Calculated properties

Formula  Space group  Theory  Result
CoPaTe2  P1  r2SCAN+rVV10  minimum Co–Pa interatomic distance 2.07 Å; minimum Co–Te interatomic distance 2.55 Å
PdCuAl2  P4/mmm  DFT-r2SCAN  DOS at E_F 0.20 per eV per atom
CaRhPtSi2  I-4m2  DFT-r2SCAN  mean atomic volume 16.8 Å3/atom
Lu6Cu23  Fm-3m  DFT-r2SCAN  orbital-resolved DOS at E_F for Lu 5d (eV⁻¹ per Lu atom) 1.07; orbital-resolved DOS at E_F for Lu 4f (eV⁻¹ per Lu atom) 0.002; orbital-resolved DOS at E_F for Cu 3d (eV⁻¹ per Cu atom) 0.11
CaCeBi  I4/mmm  r2SCAN+rVV10  m(Ce) 1.39 μ_B
MnV4S8  P63/mmc  r2SCAN shifted to the HSE06 gap  ordinary refractive index at 589 nm 3.91; refractive index at 589 nm for light polarized along c 3.59
K2BaTa2O7  I4/mmm  DFT-r2SCAN  minimum Ta–O interatomic distance 1.84 Å; minimum K–O interatomic distance 2.72 Å; minimum Ba–O interatomic distance 2.84 Å
C16H18Cl2N2OZn  P-1  r2SCAN+rVV10  minimum H–C interatomic distance 1.08 Å; minimum N–C interatomic distance 1.28 Å; minimum C–O interatomic distance 1.33 Å; closest C–C contact distance 1.38 Å; minimum N–Zn interatomic distance 2.05 Å; minimum Zn–Cl interatomic distance 2.19 Å
Cs2PtPo2  Immm  r2SCAN+rVV10  electron effective mass m_e* along the a direction 0.35 m_e; b-axis electron effective mass 0.40 m_e; effective mass of electrons along the crystallographic c axis 3.2 m_e
Cu3Zn  Imm2  DFT-r2SCAN  Drude plasma energy ħΩ_p 8.08 eV; square root of the mean-square Fermi velocity 10.8 ×10⁵ m/s; ρ_0λ product 8.35 ×10⁻¹⁶ Ω m²; lowest free-carrier plasma energy 7.88 eV; plasma frequency along the direction where it is highest 8.29 eV; ρλ product along the best axis 8.16 ×10⁻¹⁶ Ω m²
SrMg9Cu3  C2/m  DFT-r2SCAN  absorption cross section per particle volume (C_abs/V) for a small sphere immersed in water, 400 to 700 nm 15 μm²/μm³; absorption cross section per particle volume (C_abs/V) for a small sphere immersed in water, 700 to 1350 nm 2.6 μm²/μm³
FePd2Au  P4/mmm  DFT-r2SCAN  DOS at the Fermi level (SOC included) 0.32 per eV per atom